compound  case  method  remark  result
gaseous GeF4(OMe2)  -  PBE0-D3(BJ)  -  Ge-F distance (centre to ligand) 1.705 Å; Ge-O distance (centre to ligand) 2.201 Å; intrinsic atomic orbital charge on the central Ge 1.96 e; Bader charge on the central Ge 2.73 e
first transition state in the aqueous cleavage of the Ge-F bond of [GeF5-F]²⁻ by water (helped by HF)  3 further explicit waters, etchant at 1 mol/L, dissociative path; at this point: Ge-F breaks and H transfer  B3LYP-D4/C-PCM  continuum solvation is poor at so high a charge  Ge-F distance (bond to the leaving group) 3.236 Å; magnitude of the imaginary frequency 64 cm-1
gaseous GeFCl2⁻  singlet, anion of: dichlorofluorogermyl radical  ωB97X-D3(BJ)  -  Ge-F distance 1.804 Å; Ge-Cl distance (center to ligand) 2.306 Å; Cl-Ge-Cl angle 97 degrees; Cl-Ge-F angle 96 degrees
gaseous GeF2  -  PBE0-D3(BJ)  -  Ge-F distance (centre to ligand) 1.742 Å; intrinsic atomic orbital charge on the central Ge 1.09 e; Bader charge on the central Ge 1.46 e